DFT results

Formula, Space group, Theory, 400–700 nm absorption cross section per volume of a sphere in water in the small-particle limit [μm²/μm³], 700–1350 nm absorption cross section per volume of a sphere in water in the small-particle limit [μm²/μm³]
BaSr2In, Immm, r2SCAN meta-GGA, 41, 9.7
Ta4NiAl, P4/mcc, r2SCAN meta-GGA, 12, 3.8